First-principles data

Within LAK ΔSCF on r²SCAN geometries, an Al atom (bonded to 1 H at 1.68 Å and 3 O at 1.74 to 1.80 Å; bonded to the added H; 2.8 Å into the amorphous Al2O3 from the electrode's outer plane) at H on O's site (1.8 Å into the amorphous Al2O3 from the electrode's outer plane) in a stack of TiN(001)/a-Al2O3/TiN(001) stack with 5.2 extra O atoms per nm² (remark: atoms' shifts narrowly missed their lab check; one small model of the interface; the stack has a lower, rebuilt form; the frozen core made Al's shifts 12% off in test molecules) is found to have a defect-induced shift in the Al 2p binding energy of the same atom of 0.08 eV.

An Al atom (bonded to 3 O at 1.70 to 1.84 Å and 1 N at 1.86 Å; 0.8 Å into the amorphous Al2SiO5 from the interface at the N face (000-1) of GaN) in a stack of GaN(0001) with an overlayer of Al2SiO5 was studied in HSE06 ΔSCF (remark: atoms' shifts narrowly missed their lab check; one small model of the interface; the frozen core made Al's shifts 12% off in test molecules), where its Al 2p chemical shift from the average binding energy in the bulk-like region of the amorphous Al2SiO5 equals -0.88 eV.

A nitrogen interstitial complexed with a nitrogen interstitial in aluminum nitride (charge -2, atom: Al with 5 N at 1.77 to 2.15 Å, 1.8 Å from the defect) was studied in r²SCAN ΔSCF (remark: such values missed their lab check, which had only other elements), where its ΔE_B(Al 2p) relative to the perfect crystal equals -1.76 eV, its Al 2p BE shift due to initial-state effects, relative to the perfect lattice equals -1.69 eV and its screening contribution to the Al 2p binding-energy shift with respect to the pristine crystal equals -0.07 eV.

Aluminum on the hafnium site complexed with aluminum on the hafnium site in monoclinic hafnium oxide (P2_1/c) (charge -2, atom: Al with 6 O at 1.87 to 2.21 Å, part of the defect) was studied in HSE06 ΔSCF on r²SCAN geometries (remark: such values missed their lab check, which had only other elements), where its Al 2p core-level binding energy shift relative to substitutional Al on the Hf site in charge state -1 equals -0.47 eV.

Within HSE06 ΔSCF, an Al atom (bonded to 4 O at 1.74 to 1.96 Å; 1.7 Å from the defect's centre; 3.4 Å into the amorphous Al2O3 from the interface) at an O vacancy (charge 0; 5.1 Å into the amorphous Al2O3 from the interface) in a stack of amorphous InGaZn4O7 capped with amorphous Al2O3 (remark: atoms' shifts narrowly missed their lab check; one small model of the interface; the frozen core made Al's shifts 12% off in test molecules) is found to have a defect-induced shift in the Al 2p binding energy of the same atom of -0.57 eV.

An Al atom (bonded to 3 O at 1.78 to 1.82 Å and 1 Al at 2.58 Å; 1.8 Å from the defect's centre; 1.9 Å into the amorphous Al2O3 from the interface at the Ga face (0001) of GaN) at an O vacancy (charge 0; 2.7 Å into the amorphous Al2O3 from the interface at the Ga face (0001) of GaN) in a stack of GaN(0001) with an overlayer of Al2O3 was studied in r²SCAN ΔSCF on HSE06 geometries (remark: atoms' shifts narrowly missed their lab check; one small model of the interface; the glass has partly ordered; the frozen core made Al's shifts 12% off in test molecules), where its defect-induced shift in the Al 2p binding energy of the same atom equals -1.21 eV.

Within PBEsol ΔSCF on r²SCAN geometries, Al on Ge's site next to interstitial H in rutile GeO2 (P42/mnm) (charge 0, atom: Al with 6 O at 1.82 to 1.99 Å, part of the defect) (remark: such values missed their lab check, which had only other elements) is found to have an Al 2p core-level binding energy shift relative to substitutional Al on the Ge site in charge state -1 of 0.56 eV.

Within PBEsol ΔSCF on HSE06 geometries, an Al atom (bonded to 3 O at 1.69 to 1.72 Å; 2.1 Å from the defect's centre; 4.6 Å into the amorphous Al2O3 from the interface at the Ga face (0001) of Al0.25Ga0.75N) at an O vacancy (charge +2; 4.8 Å into the amorphous Al2O3 from the interface at the Ga face (0001) of Al0.25Ga0.75N) in a stack of Al2O3 on Al0.25Ga0.75N(0001) (remark: atoms' shifts narrowly missed their lab check; one small model of the interface; the glass has partly ordered; includes a wider rearrangement of the stack; the frozen core made Al's shifts 12% off in test molecules; includes this model's interface dipole) is found to have a shift in the aluminum 2p core-electron binding energy from its mean inside the pristine Al0.25Ga0.75N of 2.79 eV, an initial-state part of ΔE_B(Al 2p) w.r.t. the mean E_B of interior sites in Al0.25Ga0.75N with the defect absent of 2.08 eV and an Al 2p CLS, final-state term (zero at the mean line inside defect-free Al0.25Ga0.75N) of 0.71 eV.

Aluminum on the indium site complexed with an interstitial hydrogen atom in bixbyite indium oxide (charge +1, on the In site with 6 O at 2.18 Å, atom: Al with 6 O at 1.90 to 2.05 Å, part of the defect) was studied in HSE06 ΔSCF on r²SCAN geometries (remark: such values missed their lab check, which had only other elements), where its Al 2p core-level binding energy shift relative to substitutional Al on the In site in charge state 0 equals 0.45 eV.

Within r²SCAN ΔSCF on HSE06 geometries, an Al atom (bonded to 5 O at 1.79 to 2.19 Å; 1.7 Å from the defect's centre; 2.0 Å into the amorphous Al2O3 from the interface) at an O vacancy (charge +2; 0.3 Å into the amorphous Al2O3 from the interface) in a stack of amorphous HfO2 on amorphous Al2O3 (remark: atoms' shifts narrowly missed their lab check; one small model of the interface; includes a wider rearrangement of the stack; atoms move off their sites; the defect has rebonded away from its first site; the frozen core made Al's shifts 12% off in test molecules) is found to have an Al 2p core-electron binding energy shift (ΔCEBE), zeroed at the interior average of the amorphous Al2O3 film without the defect of 0.61 eV.

An Al atom (bonded to 5 O at 1.81 to 2.02 Å; 3.9 Å into the amorphous Al2O3 from the electrode's outer plane) in a stack of Pt(111)/amorphous Al2O3/Pt(111) stack was studied in r²SCAN ΔSCF (remark: atoms' shifts narrowly missed their lab check; one small model of the interface; the shift's zero is unsure by a few tenths of an eV; the frozen core made Al's shifts 12% off in test molecules), where its Al 2p core-level shift with respect to the mean binding energy in a-Al2O3 3–5.5 Å from the metal equals 0.24 eV.

An Al atom (bonded to 4 O at 1.77 to 1.96 Å and 1 F at 1.78 Å; bonded to the added F; 3.3 Å into the amorphous Al2O3 from the interface) at an O vacancy with added 2 F (charge 0; 5.6 Å into the amorphous Al2O3 from the interface) in a stack of amorphous InGaZnO4 capped with amorphous Al2O3 was studied in HSE06 ΔSCF (remark: atoms' shifts narrowly missed their lab check; one small model of the interface; the frozen core made Al's shifts 12% off in test molecules), where its defect-induced shift in the Al 2p binding energy of the same atom equals 0.50 eV.

An Al atom (bonded to 5 O at 1.78 to 1.98 Å; 6.2 Å into the amorphous Al2O3 from the interface) in a stack of Al2O3 on the In-terminated (001) face of InAs was studied in HSE06 ΔSCF (remark: atoms' shifts narrowly missed their lab check; one small model of the interface; the frozen core made Al's shifts 12% off in test molecules), where its Al 2p chemical shift from the average binding energy in the bulk-like region of the amorphous Al2O3 equals -0.37 eV.

Interstitial C in alpha-Al2O3 (R-3c) (charge +4, atom: Al with 5 O at 1.70 to 2.01 Å and 1 C at 2.18 Å, 2.2 Å from the defect) was studied in HSE06 ΔSCF on r²SCAN geometries (remark: such values missed their lab check, which had only other elements; metastable, as the same atoms form a lower defect), where its ΔE_B(Al 2p) relative to the perfect crystal equals 2.27 eV.

An Al atom (bonded to 1 H at 1.77 Å and 4 N at 1.92 to 2.00 Å; bonded to the added H; 4.2 Å into the Al0.25Ga0.75N from the interface at the Ga face (0001) of GaN) at interstitial H (charge -1; 4.8 Å into the Al0.25Ga0.75N from the interface at the Ga face (0001) of GaN) in a stack of pseudomorphic Al0.25Ga0.75N on GaN(0001) was studied in HSE06 ΔSCF (remark: atoms' shifts narrowly missed their lab check; one small model of the interface; the alloy is an ordered stand-in; the frozen core made Al's shifts 12% off in test molecules), where its defect-induced shift in the Al 2p binding energy of the same atom equals -0.63 eV.

Within HSE06 ΔSCF on r²SCAN geometries, aluminum on the gallium site complexed with silicon on the gallium site in IGZO (P2/m) (Ga and Zn ordered in rows, charge +1, atom: Al with 4 O at 1.74 to 1.80 Å, part of the defect) (remark: such values missed their lab check, which had only other elements) is found to have an Al 2p core-level binding energy shift relative to substitutional Al on the Ga site in charge state 0 of 0.04 eV.

An Al atom (bonded to 5 O at 1.75 to 1.94 Å; 1.6 Å into the amorphous Al2O3 from the interface at the C face (000-1) of 4H-SiC) in a stack of Al2O3 on (0001) 4H-SiC was studied in PBEsol ΔSCF on HSE06 geometries (remark: atoms' shifts narrowly missed their lab check; one small model of the interface; the frozen core made Al's shifts 12% off in test molecules), where its Al 2p chemical shift from the average binding energy in the bulk-like region of the amorphous Al2O3 equals -0.36 eV, its Al 2p XPS shift (initial-state part, referenced to the average peak position inside the amorphous Al2O3 film) equals -0.09 eV and its final-state term of ΔE_B(Al 2p) relative to the mean line inside the a-Al2O3 equals -0.27 eV.

An Al atom (bonded to 4 O at 1.75 to 1.85 Å; 3.6 Å from the defect's centre; 1.5 Å into the amorphous Al2O3 from the interface) at interstitial H (charge +1; 4.0 Å into the amorphous Al2O3 from the interface) in a stack of amorphous SiO2 capped with amorphous Al2O3 was studied in r²SCAN ΔSCF on HSE06 geometries (remark: atoms' shifts narrowly missed their lab check; one small model of the interface; the frozen core made Al's shifts 12% off in test molecules), where its defect-induced shift in the Al 2p binding energy of the same atom equals 0.54 eV.

A substitutional aluminum impurity complexed with a substitutional sulfur impurity in silicon (charge +1, atom: Al with 3 Si at 2.41 to 2.42 Å and 1 S at 2.49 Å, part of the defect) was studied in HSE06 ΔSCF on r²SCAN geometries (remark: such values missed their lab check, which had only other elements; one k-point can split like atoms by about 0.3 eV), where its Al 2p core-level binding energy shift relative to substitutional Al on the Si site in charge state -1 equals 1.65 eV.

An Al atom (bonded to 3 N at 1.92 to 1.93 Å; 0.0 Å from the defect's centre; 0.7 Å into the Al0.25Ga0.75N from the interface at the metal face (0001) of Al0.25Ga0.75N) at an Al dangling bond (backed by three N) (charge 0; spin moment 1 μB; 0.7 Å into the Al0.25Ga0.75N from the interface at the metal face (0001) of Al0.25Ga0.75N) in a stack of Si3N4/Al0.25Ga0.75N (polar faces) was studied in PBEsol ΔSCF on HSE06 geometries (remark: atoms' shifts narrowly missed their lab check; one small model of the interface; the mean of any spin-split line; the frozen core made Al's shifts 12% off in test molecules), where its defect-induced shift in the Al 2p binding energy of the same atom equals 0.21 eV.

Within HSE06 ΔSCF on r²SCAN geometries, Al on Si's site next to a vacancy of N in beta-Si3N4 (P63/m) (charge 0, on the N site with 3 Si at 1.73 Å, atom: Al with 3 N at 1.81 Å, part of the defect) (remark: such values missed their lab check, which had only other elements) is found to have an Al 2p core-level binding energy shift relative to substitutional Al on the Si site in charge state -1 of 1.36 eV.

Within r²SCAN ΔSCF on HSE06 geometries, an Al atom (bonded to 4 O at 1.73 to 1.83 Å; 1.0 Å into the amorphous Al2O3 from the interface) in a stack of non-crystalline Al2O3 on (001)-oriented In2O3 in the bixbyite structure (remark: atoms' shifts narrowly missed their lab check; one small model of the interface; the frozen core made Al's shifts 12% off in test molecules) is found to have an Al 2p chemical shift from the average binding energy in the bulk-like region of the amorphous Al2O3 of -0.25 eV.

Within r²SCAN ΔSCF, aluminum on the silicon site complexed with a nitrogen-site vacancy in disilicon dinitride oxide (Cmc2_1) (charge 0, atom: Al with 1 O at 1.67 Å and 2 N at 1.78 Å, part of the defect) (remark: such values missed their lab check, which had only other elements) is found to have an Al 2p core-level binding energy shift relative to substitutional Al on the Si site in charge state -1 of 1.69 eV, an initial-state contribution to the Al 2p core-level shift relative to substitutional Al on the Si site in charge state -1 of 1.84 eV and a final-state relaxation contribution to the Al 2p BE shift (reference: Al on the Si sublattice at charge -1) of -0.15 eV.

Aluminum on the hafnium site complexed with an oxygen-site vacancy in ordered Hf0.5Zr0.5O2 (Pc) (polar orthorhombic phase, Hf and Zr in alternate (001) planes, charge -1, on the O site with 2 Hf at 2.13 to 2.25 Å and 2 Zr at 2.13 to 2.26 Å, atom: Al with 6 O at 1.90 to 2.15 Å, part of the defect) was studied in HSE06 ΔSCF on r²SCAN geometries (remark: such values missed their lab check, which had only other elements), where its Al 2p core-level binding energy shift relative to substitutional Al on the Hf site in charge state -1 equals -0.31 eV.